First-principles data

diamond cubic Si, interstitial hafnium atom, charge 0, spin 1, about C3v symmetry, nucleus: Si with 4 Si at 2.33 to 2.35 Å, 4.54 Å from the atom with the most spin, mean of 6 alike
functional: r2SCAN on HSE06 geometries
remark: the ground state is unsure; sensitive to the k-mesh; the isotropic part lacks core polarization
isotropic hyperfine constant a(²⁹Si): -10.4 MHz
²⁹Si anisotropic hyperfine parameter b (with A∥ = a + 2b): -0.09 MHz